r2SCAN+rVV10 run on capacitor at V = 0 (film: wurtzite Al0.67Sc0.33N (0001), both electrodes: TiN (111) with Ti termination), 8 cation planes thick, ordered alloy with zigzag chains of the rarer cation, rock-salt TiN strained to fit the film, single domain, with 1/3 F added for each outermost cation at its top interface, polarized away from the top interface, planes counted from the interface that the polarization points away from (remark: not checked against measurements; the electrode is strained by up to 5.6%; an interface reacted) finished: out-of-plane polar cation–anion displacement δz in cation plane 1 = 1.15 Å, out-of-plane polar cation–anion displacement δz in cation plane 2 = 0.60 Å, out-of-plane polar cation–anion displacement δz in cation plane 3 = 0.53 Å, out-of-plane polar cation–anion displacement δz in cation plane 4 = 0.54 Å, out-of-plane polar cation–anion displacement δz in cation plane 5 = 0.55 Å, out-of-plane polar cation–anion displacement δz in cation plane 6 = 0.54 Å